First-principles data

crystal & space group & case & functional & remark & result & experimental value \\
\hline
La3Ga & P4/mmm & - & GGA-PBEsol & without LO-TO splitting & highest phonon wavenumber at q = 0 (without LO–TO splitting) 131 cm⁻¹ & - \\
TiPd2NiGe2 & P-4m2 & - & SevenNet-l3i5 (machine-learned potential) & - & E_form -0.5 eV per atom & - \\
Ga4SnSb2Se & #121 & - & MACE-MPA-0 (machine-learned potential) & without LO-TO splitting & highest phonon wavenumber at q = 0 (without LO–TO splitting) 197 cm⁻¹ & - \\
C2Cl4N3P & Cmcm & -1.5% biaxial strain in the (010) plane & r²SCAN+D4 & - & volume 19 Å3/atom & - \\
TiWCo9Cu & #160 & +1.5% axial strain in the [1-100] direction & r²SCAN & doubtful & net spin moment 0.9 Bohr magnetons per atom & - \\
Sc3Pd2Sn4 & #174 & - & r²SCAN & - & E_form -0.7 eV per atom & - \\
NbPt2SSe5 & #156 & - & r²SCAN+D3(BJ) & - & E_form -0.6 eV per atom & - \\
cinnabar (HgS) & #154 & (11-20) biaxial strain, ε = -0.75% & r²SCANh & - & calculated minimum direct band gap 2.527 eV & unstrained HgS (hexagonal, P3121): band gap = 2.0 eV (300 K) \\
Sb3AsP12 & #160 & - & HSE & - & calculated bandgap energy 0.0 eV & - \\
Ti2Cu3 & #139 & - & HSE & - & N(E) within ~0.2 eV of E_F 0.408 states/eV per atom; spin polarization near the Fermi level -13.88 %; largest atomic spin magnetic moment 0.616 μB & - \\
Hf5C4S & #166 & - & HSE & - & calculated bandgap energy 0.0 eV & - \\
CoPdNi3 & #44 & - & GGA-PBEsol & - & net spin moment 0.8 Bohr magnetons per atom & - \\